Calculated properties

monoclinic Al7BN8 [No. 8], Nb incorporated on the B sublattice, ordered alloy / DFT (r2SCAN) / dNN(Nb–N) at q = +2: 1.94 Å / off-centre displacement of the Nb atom at charge +2: 0.16 Å / dNN(Nb–N) at q = +1: 1.96 Å / off-centre displacement of the Nb atom at charge +1: 0.26 Å / dNN(Nb–N) at q = 0: 2.09 Å / off-centre displacement of the Nb atom at charge 0: 0.33 Å